Computed values

Q: What does PBEsol give for a Li-for-Zn substitution in a sheet of zinc indium selenide (ZnIn₂Se₄) (1 in 4) (remark: doubtful)?
A: The electron work function is 6.57 eV.

Q: What does r²SCAN give for LaPdGaAl₂ (010) (Imm2, #44) (8.7 Å film)?
A: The electron work function is 3.93 eV.

Q: What does rMS-RPBEl give for VCrFeSi (110) (F-43m, #216) (6.0 Å film) (remark: doubtful)?
A: The electron work function is 4.51 eV.

Q: What does LDA give for the (110) surface of YAu4Sn (P4/mmm) (10.3 Å film)?
A: The electron work function is 4.34 eV.

Q: What does BEEF-vdW give for InNiO₃ (001) (Pnma, #62) (10.2 Å film)?
A: The electron work function is 6.03 eV.

Task: estimate the r²SCAN result for Ca₃InO (11-20) (P6₃/mmc, #194) (10.2 Å film).
Answer: electron work function 3.38 eV

Task: estimate the PBEsol result for Nb₂NiAl₃ (10-10) (P6₃/mmc, #194) (13.3 Å film).
Answer: electron work function 4.14 eV

Q: What does HSE06 give for a Mo-for-Nb substitution in a sheet of PdNb₂Te₆ (1 in 6)?
A: The electron work function is 4.73 eV.